Simulation summary

AuCoCl3 (Cmc2_1), in the AgCoCl3 lattice by HSE06+D3(BJ) → net moment 0.60 μB/atom
PtPdSi2 (P2_1/m), +3.6% equibiaxial strain in (010) by r²SCAN → density of states within about 0.2 eV of the Fermi level 0.264 states/eV per atom, mean in-plane stress, positive in tension 6.497 GPa
C36H30S6 (P-1) by MGGAC → calculated smallest direct gap 1.490 eV
C20H10N2 (P-1), at 2 gigapascals by r²SCAN+D3(BJ) (remark: without LO-TO splitting) → top optical phonon 3245 cm-1